DFT results

formula; system; method; remark; dopant or impurity segregation energy, bulk Mo substitutional site as zero (negative if trapped) [eV]
P impurity in the bcc-Mo Σ3(110) twist GB; substitutional at the most open Mo site, one solute per 0.84 nm²; DFT (r2SCAN); this method missed its lab check; -0.03